Computed values

O1 Ti1 (space group P-6m2, hexagonal) by RPA@r2SCAN → formation energy -2.6 eV/atom; vs measured: O1 Ti1 (phase not stated): formation enthalpy = -519.7 kJ/mol (298 K)
O2 Ti1 (space group Fd-3m, cubic) by DFT-PBEsol → highest zone-centre vibration of the computed cell 995.1 cm⁻¹
Hf3Sb (space group Pm-3m) by DFT (LDA) → bulk modulus 134 GPa
In3Ga2As4Sb (space group R3m), -1% biaxial strain in the (0001) plane by MACE-MPA-0 (machine-learned potential) → lowest optical phonon at the zone centre (negative if imaginary) 26.25 cm⁻¹
Au8 Cr1 (space group I4/mmm, tetragonal) by MACE-MPA-0 (machine-learned potential) → formation energy 0.0 eV/atom
Cs2 S4 Sr1 Zn2 (space group C2/m, monoclinic) by DFT-r2SCAN → lowest optical phonon at the zone centre (negative if imaginary) 44.77 cm⁻¹, mean electronic relative permittivity 4.123, long-wavelength refractive index (mean over directions) 2.031
Ag2 Be1 O4 Pb1 (space group I-4, tetragonal) by DFT-r2SCAN → calculated band gap 0.0 eV
Ta2 V1 W1 (space group P4/mmm, tetragonal) by LAK → volume 17 Å³/atom